compound & symmetry & case & theory & remark & result & experiment \\
\hline
FeCo$_2$Ni$_2$ & - & (100)-cut slab, thickness ≈ 11 Å, indices referred to the ordered cell, Pt substituted for the outermost Co & r2SCAN meta-GGA & - & average DOS within approximately ±0.2 eV of the Fermi level 0.921 states/eV per atom; spin polarisation of the electronic states near the Fermi level -68.52 %; maximum spin magnetic moment on a single atom 3.049 μB & - \\
HfVS4 & C2/m & sheet, 2 layers & DFT (PBE) & - & average DOS within approximately ±0.2 eV of the Fermi level 0.440 states/eV per atom; spin polarisation of the electronic states near the Fermi level 93.06 %; maximum spin magnetic moment on a single atom 1.053 μB & - \\
FeSe & - & (10-10) film, about 10 Å thick & DFT (PBEsol) & - & average DOS within approximately ±0.2 eV of the Fermi level 1.108 states/eV per atom; spin polarisation of the electronic states near the Fermi level -38.56 %; maximum spin magnetic moment on a single atom 2.134 μB & - \\
monoclinic Li$_2$ScAg$_2$ & No. 12 & (110) surface, thickness t = 3.5 Å & DFT (PBE) & - & average DOS within approximately ±0.2 eV of the Fermi level 0.786 states/eV per atom & - \\
orthorhombic Si$_3$C & No. 31 & (100) surface, thickness t = 5.0 Å & PW91 & - & average DOS within approximately ±0.2 eV of the Fermi level 0.185 states/eV per atom & - \\
orthorhombic CoPt$_2$Ni & No. 47 & (110) surface, thickness t = 6.5 Å & r2SCAN meta-GGA & - & average DOS within approximately ±0.2 eV of the Fermi level 0.825 states/eV per atom; spin polarisation of the electronic states near the Fermi level -57.02 %; maximum spin magnetic moment on a single atom 2.189 μB & - \\
CoFe & - & (110)-cut slab, t ≈ 10 Å, outermost Fe atoms replaced with Al & r2SCAN meta-GGA & - & average DOS within approximately ±0.2 eV of the Fermi level 0.251 states/eV per atom; spin polarisation of the electronic states near the Fermi level 21.22 %; maximum spin magnetic moment on a single atom 3.024 μB & - \\
ZrNbN2 & P-6m2 & - & DFT (PBE) & - & average DOS within approximately ±0.2 eV of the Fermi level 0.393 states/eV per atom; mean Fermi speed 4.154 10⁵ m/s & - \\
MnP-type CrP & Pnma & (100) surface, 10.6 Å film & DFT (PBEsol) & doubtful & average DOS within approximately ±0.2 eV of the Fermi level 0.961 states/eV per atom & - \\
TiSnSSe3 & Cm & sheet, 1 layer & DFT-LDA & - & average DOS within approximately ±0.2 eV of the Fermi level 0.198 states/eV per atom & - \\
hexagonal MoSiC$_2$ & No. 186 & (10-10) surface, thickness t = 8.0 Å & DFT (PBEsol) & - & average DOS within approximately ±0.2 eV of the Fermi level 0.400 states/eV per atom & - \\
Ta2Mo2CN & I-4m2 & (100) surface, 8.7 Å film & DFT (PBEsol) & - & average DOS within approximately ±0.2 eV of the Fermi level 0.734 states/eV per atom & - \\
tetragonal In & No. 139 & - & r2SCAN+D3(BJ) & - & average DOS within approximately ±0.2 eV of the Fermi level 0.424 states/eV per atom; mean Fermi speed 15.76 10⁵ m/s & - \\
hcp Cd & No. 194 & (0001) surface, thickness t = 15.9 Å & SCAN & doubtful: the k-mesh, or the interpolation on it, may be too coarse & average DOS within approximately ±0.2 eV of the Fermi level 0.195 states/eV per atom & - \\
monoclinic CoNiSi$_4$ & No. 12 & (100) surface, thickness t = 12.4 Å & optB88-vdW & - & average DOS within approximately ±0.2 eV of the Fermi level 0.270 states/eV per atom & - \\
PbSi4Ge5 & I-4m2 & (100) surface, 4.1 Å film & DFT (PBE) & - & average DOS within approximately ±0.2 eV of the Fermi level 0.362 states/eV per atom & - \\
orthorhombic WP$_2$ & - & (010) surface, thickness t = 5.6 Å & DFT (PBE) & - & average DOS within approximately ±0.2 eV of the Fermi level 0.760 states/eV per atom & - \\
hexagonal TaPbS$_2$ & No. 194 & (11-20) surface, thickness t = 6.6 Å & DFT (PBE) & doubtful & average DOS within approximately ±0.2 eV of the Fermi level 0.278 states/eV per atom & - \\
Ir & - & (001)-cut slab, t ≈ 10 Å, outermost Ir atoms replaced with Co & DFT (PBE) & - & average DOS within approximately ±0.2 eV of the Fermi level 1.256 states/eV per atom; spin polarisation of the electronic states near the Fermi level -44.68 %; maximum spin magnetic moment on a single atom 1.816 μB & - \\
RhIrO4 & Cmmm & (010) surface, 6.4 Å film & DFT (PBEsol) & - & average DOS within approximately ±0.2 eV of the Fermi level 0.651 states/eV per atom & - \\
Mg3Cd & - & (111) film, about 13 Å thick, with Sn for the outermost Cd & DFT (PBE) & doubtful & average DOS within approximately ±0.2 eV of the Fermi level 0.351 states/eV per atom & - \\
HfZrTiN3 & Imm2 & (010) surface, 6.7 Å film & DFT (PBEsol) & - & average DOS within approximately ±0.2 eV of the Fermi level 0.349 states/eV per atom & - \\
monoclinic W$_3$Ge$_2$Si$_4$ & No. 12 & (001) surface, thickness t = 18.0 Å & rSCAN & - & average DOS within approximately ±0.2 eV of the Fermi level 0.354 states/eV per atom & - \\
InGaNAs & R3m & - & DFT-LDA & - & average DOS within approximately ±0.2 eV of the Fermi level 0.298 states/eV per atom & - \\
NiAs & - & (10-10)-cut slab, t ≈ 9 Å, outermost As atoms replaced with Bi & DFT-LDA & - & average DOS within approximately ±0.2 eV of the Fermi level 0.731 states/eV per atom & - \\
B2 VFe & - & - & DFT (PBE) & - & average DOS within approximately ±0.2 eV of the Fermi level 1.296 states/eV per atom; mean Fermi speed 2.859 10⁵ m/s; spin polarisation of the electronic states near the Fermi level 61.52 %; maximum spin magnetic moment on a single atom 0.990 μB & ordered moment 0.9 μB (for Fe, ordered alloy, sublattice average, slight atomic disorder, neutron diffraction) \\
orthorhombic MnAs & No. 62 & - & DFT (PBE) & - & average DOS within approximately ±0.2 eV of the Fermi level 0.555 states/eV per atom; spin polarisation of the electronic states near the Fermi level -40.64 %; maximum spin magnetic moment on a single atom 1.737 μB & MnAs (NiAs type, P63/mmc): ordered moment 2.7 μB (powder, for Mn, 293 K, magnetic form factor extrapolated to zero scattering vector, neutron diffraction) \\
VS2 & P-3m1 & sheet, 1 layer & PW91 & - & average DOS within approximately ±0.2 eV of the Fermi level 0.779 states/eV per atom & - \\
orthorhombic Pt$_2$Pd$_3$ & No. 71 & - & DFT (PBE) & - & average DOS within approximately ±0.2 eV of the Fermi level 1.992 states/eV per atom & - \\
monoclinic Ni$_2$GeSi & No. 11 & - & DFT (PBEsol) & - & average DOS within approximately ±0.2 eV of the Fermi level 0.291 states/eV per atom & - \\
LaIrP & I41md & (110) surface, 4.4 Å film & r2SCAN+D3(BJ)-ATM & - & average DOS within approximately ±0.2 eV of the Fermi level 0.580 states/eV per atom & - \\
L10 FePt & P4/mmm & (110) surface, 11.4 Å film & DFT (PBE) & - & average DOS within approximately ±0.2 eV of the Fermi level 0.871 states/eV per atom; maximum spin magnetic moment on a single atom 3.098 μB & - \\